First-principles data

Crystal	System	Functional	Remark	Infrared intensity gained (per cell, as that of one line of the same height) [km/mol]
otherwise H-covered Si(001)-2×1	gain peak (mostly the Ge-H stretch of GeH bonded to Ge and two Si) in the infrared difference spectrum (after less before, reacting groups only, field normal to the surface, 20 cm-1 line width) of the step GeH4(g) → GeH3* + H* (at the two atoms of one dimer (bare Ge and bare Ge)), 2.4 nm² cell	r²SCAN+rVV10	not checked against measurements; this method's intensities are noisy on Si and Ge, and weak ones by twofold or more; the product may have lower forms	21